Simulation summary

r2SCAN+rVV10 predicts that the band of the Si-O stretch of OH bonded to Hf and Si (one mode per cell) at the reacting site before the step O-HfCl3* + iPrOH → O-HfCl2(OiPr)* + HCl (earlier: HfCl4 binds at O-H and loses Cl as HCl) on α-cristobalite SiO2(101) with 4.9 single silanols per nm² (1.6 nm² cell) (remark: such values missed their lab check in r2SCAN+rVV10; less sure, as it couples to atoms that were held) has a harm. freq. of 830 cm⁻¹ and a harmonic frequency with H replaced by D of 808 cm⁻¹.
r2SCAN on HSE06 geometries predicts that Y-site Zr next to Y-site Si in cubic Y2O3 (Ia-3, cubic) (charge +1, spin 1/2, on the Y site with 6 O at a mean 2.28 Å and the Y site with 6 O at a mean 2.28 Å, about C1 symmetry, nucleus: Y with 6 O at 2.21 to 2.66 Å, 3.98 Å from the atom with the most spin) (remark: hardly checked against measurements for such a metal; this charge is never the stable one; the isotropic part lacks core polarization) has an isotropic part of the ⁸⁹Y hyperfine tensor of -34.4 MHz and an Y-89 axial HFCC b (A∥ = a_iso + 2b) of -3.50 MHz.
DFT-r2SCAN gives a substitutional Bi dopant next to a substitutional Bi dopant in Si-I (overall spin moment 0 μB when the defect charge is +2, 1 μB when it is +1) (remark: one charge is never the lowest (negative U); the pair isn't bound at some charges; depends on the cell's size; such values missed their lab check) a Franck–Condon shift dFC in charge state +2, from the geometry of charge state +1 of 0.01 eV, a mean number of phonons emitted (Huang–Rhys factor) on relaxing in charge state +2 from the charge +1 geometry of 0.44, an effective vibrational energy ħΩ of the charge +2 state along the +2/+1 configuration coordinate of 26 meV, a Franck–Condon shift dFC in charge state +1, from the geometry of charge state +2 of 0.01 eV, a mean number of phonons emitted (Huang–Rhys factor) on relaxing in charge state +1 from the charge +2 geometry of 0.43 and an effective vibrational energy ħΩ of the charge +1 state along the +2/+1 configuration coordinate of 25 meV.
transition-state theory on PBEsol with r2SCAN+rVV10's prefactor predicts that a single Pd adatom at an A step (with a square microfacet) of Al(111) (remark: the same calculation in r2SCAN+rVV10 missed its lab check on barriers; the adatom is metastable, as it's lower once it enters or rearranges the surface) has a hop frequency per pathway for crossing the descending step at 25 °C of 0.0060 s⁻¹, a hop frequency per pathway for crossing the descending step at 100 °C of 5.3 s⁻¹, a hop frequency per pathway for crossing the descending step at 250 °C of 12000 s⁻¹ and a hop frequency per pathway for crossing the descending step at 400 °C of 890000 s⁻¹.
DFT-PBEsol gives the band of the scissor of NH2 bonded to Si (6 modes per cell) at the reacting site before the step N-H* + HfBr4 → N-HfBr3* + HBr on β-Si3N4(0001) (NH2: 6.0 nm⁻², NH: 6.0 nm⁻²) (slab model with a cell area of 1.5 nm²) (remark: not checked against measurements; rough, from few k-points) an IIR per cell (in-plane, x + y) of 41 km/mol.
r2SCAN with semicore states predicts that an O atom (bonded to 4 In at 2.13 to 2.32 Å) in amorphous multicomponent oxide with In, Ga and Zn cations in a mole ratio of 3:2:1 (pristine, quenched model 8) (remark: such values missed their lab check; a learned potential made the glass) has a C_Q(¹⁷O) of 2.52 MHz.
PBEsol at r2SCAN's lattice predicts that Be on Al's site next to Si on Al's site in wurtzite AlN (P63mc) (charge 0, C1 symmetry) has an average distance between the defect Si atom and 4 neighboring N atoms of 1.781 Å and an average distance between the defect Be atom and 3 neighboring N atoms of 1.795 Å.
RPBE + transition-state theory with a kT/h prefactor gives non-defect Ge–Ge bond near the interface of Ge(001) covered by GeO2 (1.1 Å into the Ge from interface 1, total charge 0, reaction: Ge-Ge + HCl → Ge-Cl + H-Ge) (remark: one path at one site in one model; may include a change elsewhere in the stack; an end point may not be fully relaxed; the path dips below its end; not checked against measurements) a zero-point-corrected log10 of the reverse reaction rate in s⁻¹ at 125 °C of 7.5 and a zero-point-corrected log10 of the reverse reaction rate in s⁻¹ at 400 °C of 9.9.
r2SCAN with HSE06 band edges + a polaron self-interaction correction predicts that Ba on Mg's site in MgZnO2 (Pmc21) (an ordered alloy) (remark: such peaks were too low in GaN) has a luminescence band maximum for radiative capture of an electron by the defect with charge +1 of 2.71 eV.
transition-state theory on HSE06//r2SCAN+rVV10 with r2SCAN+rVV10's prefactor gives Mg adatom on clean wz-ZnO(10-10), single-adatom limit (remark: the same calculation in r2SCAN+rVV10 missed its lab check on barriers; the adatom is metastable, as it's lower once it enters or rearranges the surface) a hopping rate per path in the easiest direction at 25 °C of 5.7e+10 s⁻¹ and a hopping rate per path in the easiest direction at 100 °C of 1.4e+11 s⁻¹.
harmonic transition-state theory on optB88-vdW//rev-vdW-DF2 gives the RuCl4* → RuCl3* + Cl* step on CsCl-type RuSi(110) with Ru/Si termination and a N(CH3)2 precoverage of 4.1 nm⁻² (periodic surface cell of 0.97 square nanometres) (remark: the same calculation in rev-vdW-DF2 missed its lab check on clean surfaces' barriers; the surface itself rearranges; the layer rearranges into a higher form than its reference, and a lower one may exist; an adsorbed state may be short-lived; the saddle has no imaginary mode on a rigid slab; may be too fast, as any rise to the separated fragments isn't counted) a log₁₀ of the forward rate constant kf (s⁻¹) at 200 °C of 7.5, a log₁₀ of the forward rate constant kf (s⁻¹) at 300 °C of 8.5 and a log₁₀ of the forward rate constant kf (s⁻¹) at 400 °C of 9.2.
PBEsol on r2SCAN geometries gives an extra Co atom in amorphous Al2SiO5 (Fermi level at mid-gap) (remark: not checked against measurements; a learned potential made the glass) a ground-state charge state of 1 e.
LAK on r2SCAN geometries gives In-site-doped InSb (F-43m) with 4.5×10²⁰ Cd atoms per cm³ (3.12% of that sublattice) (periodic impurity array (q = 0), undoped r2SCAN+rVV10 latt. params., w/o SOC) (remark: the same calculation in HSE06 missed its lab check) a calculated bandgap shift of the undoped host with the same number of holes and a uniform compensating background of -0.002 eV, a shift of the absorption edge to higher energy in the dopant-free host with the same number of holes in jellium of 0.397 eV, a m*h,opt of the undoped host at matched carrier density with jellium compensation of 0.381 m₀ and an unscreened plasmon energy of the undoped host at matched hole density in a homogeneous neutralizing background of 1.28 eV.
DFT-r2SCAN gives interstitially incorporated Ga in amorphous Ti38B25N37 (starting positions at the largest voids, after relaxation, mean over sites) (remark: a learned potential made the glass) a net Bader charge on Ga at the saddle point of the lowest-barrier jump of 0.24 e, an atoms-in-molecules (AIM) volume of Ga at the saddle of the easiest diffusion jump of 16.0 Å3, an atomic magnetic moment of Ga at the saddle of the minimum-barrier hop of 0 μ_B and a closest-atom distance from Ga at the transition state of the lowest-barrier diffusion hop of 2.03 Å.
PBE0-D4//rev-vdW-DF2 gives solid Cr(tmeda)(BH4)2 (molecular crystal, space group C2/c, 2 formula units per primitive cell) (remark: the same calculation in rev-vdW-DF2 missed its lab check on differences between like compounds) a ΔE_sub (static, no vibrations) of 149.6 kJ/mol, a molar enthalpy of sublimation at T = 298 K of 142.9 kJ/mol and a D4 dispersion correction to the static sublimation energy of 89.2 kJ/mol.
r2SCAN on r2SCAN+rVV10 geometries gives an O atom (bonded to 2 H, and to Zr of the surface; donating an H bond to O) of intact adsorbed H2O on pristine (-111) facet of m-ZrO2 (coverage = 0.75/nm2) (remark: at best metastable, as a reacted form is lower) an O Bader charge (ground state) of -1.33 e, a net Bader charge of the core-ionized oxygen atom, core-hole charge included of -0.82 e and an increase in the adsorbate's Bader electron population with the core hole (an overestimate of the charge transfer) of 0.24.
r2SCAN+rVV10//rev-vdW-DF2 gives COH adsorbed on Si-terminated HfSi(210) (axes b < c < a) (remark: the same calculation in rev-vdW-DF2 missed its lab check) a formation energy referenced to gas-phase CH4, H2O and H2 of 2.02 eV.
harmonic transition-state theory on r2SCAN+rVV10//rev-vdW-DF2 predicts that the reaction Si2H6* → 2 SiH3* on Si-terminated C54-TiSi2(111) precovered with 15.4 F per nm² (1.36 nm² cell) (remark: the same calculation in rev-vdW-DF2 missed its lab check on clean surfaces' barriers; the layer has a lower arrangement that the search missed; the surface itself rearranges; counts from the reactant's rearranged layer; the top may be too high, as its layer is in a higher form than the reactant's; may include a further rebuilding of the surface; only an estimate, as no saddle converged) has a log10(reaction probability per collision from the gas) at 300 °C, site blocking by the layer ignored of -26.7.
rev-vdW-DF2 predicts that an ordered monolayer of the alkyne C8H6 (R-C≡CH → RCC* + ½ H2, R = phenyl) on adsorbate-free Cu(100) surface (grafting density 3.94 molecules/nm², 2 per simulation cell) (remark: this kind of calculation missed its lab check; such tilts were far too large) has an average inclination of the tails to the substrate normal of 30.5 °.
DFT-HSE06 predicts that Lu on Hf's site in HfO2 (Pca21) (charge +1, spin 1, about C1 symmetry, nucleus: O with 2 Hf at 2.12 to 2.16 Å, 1 Lu at 2.35 Å and 1 O at 2.36 Å, with the most spin) (remark: a lower, rearranged state exists; the electron may be partly the host's own) has an a_iso(¹⁷O) of -25.4 MHz, an A_dip(¹⁷O) (A∥ = A_iso + 2A_dip) of -49.8 MHz, a CQ(¹⁷O) of -10.8 MHz, an electric field gradient asymmetry parameter of 0.10, a N↑ − N↓ in the atom's Voronoi cell of 0.640 electrons and a s-projected spin magnetization within the atom's PAW sphere of 0.011 electrons.
DFT-PBEsol predicts that tungsten diffusion along the Σ11 (113)[1-10] symmetric tilt grain boundary in face-centered cubic iridium (remark: the same calculation in r2SCAN missed its lab check) has an energy of the segregated solute minus that at its most stable site in bulk Ir of -0.05 eV.
PBEsol on HSE06 geometries predicts that a vacant As site next to As-site C in ZB GaAs (charge +1, spin 1/2, about Cs symmetry, nucleus: Ga with 1 C at 1.98 Å and 2 As at 2.46 Å, 4.74 Å from the atom with the most spin) (remark: this charge is never the stable one; the isotropic part lacks core polarization) has a Fermi contact term for ⁶⁹Ga of 33.1 MHz and a ⁶⁹Ga anisotropic hyperfine parameter b (A∥ = a + 2b) of 4.66 MHz.
LDA on r2SCAN+rVV10 geometries predicts that an unsupported (001) nanosheet comprising 3 cationic layers of orthorhombic Pca21-Hf0.5Zr0.5O2 (P ∥ c, alt. Hf/Zr planes, 1×2 cell, 1 O²⁻ per 53 Å² relocated from (−) face to (+) face) (remark: not checked against measurements) has a parent-crystal ΔE vs. bulk monoclinic (P21/c) of 43.9 meV per cation.
optB86b-vdW on r2SCAN geometries predicts that Cr migration by the vacancy mechanism in ZrSi2 (Cmcm) (on Zr's site, paired with a vacancy of Zr, axes c < a < b, rich limits set by the pure elements or spontaneous vacancies, ignoring other compounds) (remark: the same calculation in r2SCAN missed its lab check; may not be converged with the cell's size; an upper bound; diffusion in real samples may be far faster) has a diffusion activation energy at the equilibrium vacancy concentration under Zr-rich conditions of 7.31 eV and a diffusion activation energy at the equilibrium vacancy concentration under Si-rich conditions of 5.30 eV.